Computed values

At the HSE06 level, rhombohedral RuNb2Ti2 [R-3m, #166] shows a D(E) averaged from about 0.4 eV below to about 0.4 eV above EF of 0.761 states/eV per atom, a Hill shear modulus of 58.96 GPa, a Hill-averaged Young's modulus of 159.3 GPa, an elastic stiffness c11 of 247.6 GPa, an elastic stiffness c12 of 126.3 GPa and an elastic stiffness c13 of 144.6 GPa.
At the PBEsol level, orthorhombic In7N3As3Sb [Imm2, #44] (-0.8% strain applied along the [001] axis) shows a D(E) averaged from about 0.4 eV below to about 0.4 eV above EF of 0.162 states/eV per atom, an energy relative to the unstrained structure of 0.140 meV per atom and a uniaxial tensile stress (negative in compression) of -0.284 GPa.
At the PBEsol level, orthorhombic Au2EuSrP2 [Imm2, #44] shows a D(E) averaged from about 0.4 eV below to about 0.4 eV above EF of 1.284 states/eV per atom, a spin polarization near the Fermi level of 87.66 % and a maximum atom-resolved spin moment of 6.808 Bohr magnetons.
According to BEEF-vdW, tetragonal IrNb [P4/mmm, #123] has a D(E) averaged from about 0.4 eV below to about 0.4 eV above EF of 0.866 states/eV per atom.
According to r2SCAN+SOC, orthorhombic Mn2YSi2 [Fmmm, #69] has a D(E) averaged from about 0.4 eV below to about 0.4 eV above EF of 0.547 states/eV per atom, a maximum atom-resolved spin moment of 2.469 Bohr magnetons and a largest absolute orbital contribution to an atom's magnetic moment of 0.011 Bohr magnetons. When Mn2YSi2 (I4/mmm) is measured, the ordered moment is 2.4 μB (for Mn).
According to vdW-DF-cx, trigonal Mo2Ti2Se5Te3 [P3m1, #156] (+3% biaxial (0001) strain at constant perpendicular cell length) has a D(E) averaged from about 0.4 eV below to about 0.4 eV above EF of 0.387 states/eV per atom, an energy relative to the unstrained structure of 17.66 meV per atom and a half-trace of the in-plane stress tensor (compression negative) of 4.145 GPa.
At the HSE06 level, CoSnGe [F-43m] shows a D(E) averaged from about 0.4 eV below to about 0.4 eV above EF of 0.465 states/eV per atom, a highest Γ-point phonon frequency of the simulation cell of 220.2 cm⁻¹ and an energy relative to the composition-weighted average of CoSn2 and CoGe2 in their Fm-3m forms of 55.65 meV per atom.
At the PBEsol level, orthorhombic Nb8AsP7 [Cmm2, #35] shows a D(E) averaged from about 0.4 eV below to about 0.4 eV above EF of 0.256 states/eV per atom, a Hill shear modulus of 114.0 GPa, a Hill-averaged Young's modulus of 287.4 GPa, a Voigt-Reuss-Hill Poisson ratio ν_VRH of 0.260, a longitudinal wave velocity of the polycrystalline aggregate of 7.183 km s⁻¹ and a transverse acoustic velocity vT in polycrystalline form of 4.089 km s⁻¹.
At the r²SCAN level, tetragonal Ta3Se2 [I4/mmm, #139] shows a D(E) averaged from about 0.4 eV below to about 0.4 eV above EF of 0.494 states/eV per atom.
According to AM05, Mg2SnPb3As4 [Pm] has a D(E) averaged from about 0.4 eV below to about 0.4 eV above EF of 0.262 states/eV per atom.
At the LAK level, La3ScO [Pm-3m] shows a D(E) averaged from about 0.4 eV below to about 0.4 eV above EF of 0.914 states/eV per atom.
At the HSE12s level, hexagonal V2HfN3 [P-6m2, #187] shows a D(E) averaged from about 0.4 eV below to about 0.4 eV above EF of 0.262 states/eV per atom.
At the r²SCAN level, monoclinic RuSrO4F [C2/m, #12] shows a D(E) averaged from about 0.4 eV below to about 0.4 eV above EF of 0.326 states/eV per atom, a spin polarization near the Fermi level of 82.87 % and a maximum atom-resolved spin moment of 0.434 Bohr magnetons.
At the r²SCAN level, V4WRu [P4/mmm] shows a D(E) averaged from about 0.4 eV below to about 0.4 eV above EF of 0.684 states/eV per atom and a highest Γ-point phonon frequency of the simulation cell of 343.9 cm⁻¹.
According to HISS, hexagonal AlNb2TiC2 [P6_3/mmc, #194] has a D(E) averaged from about 0.4 eV below to about 0.4 eV above EF of 0.236 states/eV per atom.
At the PBEsol level, Nb2Pd [C2/m] shows a D(E) averaged from about 0.4 eV below to about 0.4 eV above EF of 0.754 states/eV per atom.
At the MS0 level, L12 CrPd3 [Pm-3m] shows a D(E) averaged from about 0.4 eV below to about 0.4 eV above EF of 1.037 states/eV per atom and a maximum atom-resolved spin moment of 3.351 Bohr magnetons.
According to HSE06, orthorhombic ZnV5 [Cmmm, #65] has a D(E) averaged from about 0.4 eV below to about 0.4 eV above EF of 0.637 states/eV per atom.
At the LDA level, tetragonal V2H [I4_1/amd, #141] shows a D(E) averaged from about 0.4 eV below to about 0.4 eV above EF of 0.703 states/eV per atom.
According to LDA, orthorhombic AlInSc4 [Amm2, #38] has a D(E) averaged from about 0.4 eV below to about 0.4 eV above EF of 1.188 states/eV per atom.
According to PBEsol, orthorhombic AgPt2Pd2La [Imm2, #44] has a D(E) averaged from about 0.4 eV below to about 0.4 eV above EF of 0.627 states/eV per atom.
According to r²SCAN, zinc blende BiIn has a D(E) averaged from about 0.4 eV below to about 0.4 eV above EF of 0.091 states/eV per atom and a highest Γ-point phonon frequency of the simulation cell of 144.1 cm⁻¹.
At the PBEsol level, Ba2Cd2Au4ZnAg [C222] shows a D(E) averaged from about 0.4 eV below to about 0.4 eV above EF of 0.416 states/eV per atom, a Hill shear modulus of 13.45 GPa, a Hill-averaged Young's modulus of 37.70 GPa, a highest Γ-point phonon frequency of the simulation cell of 146.5 cm⁻¹, a Voigt-Reuss-Hill Poisson ratio ν_VRH of 0.402 and a longitudinal wave velocity of the polycrystalline aggregate of 2.831 km s⁻¹.
At the HSE06 level, trigonal InGeSb [P3m1, #156] shows a D(E) averaged from about 0.4 eV below to about 0.4 eV above EF of 0.307 states/eV per atom and a highest Γ-point phonon frequency of the simulation cell of 172.5 cm⁻¹.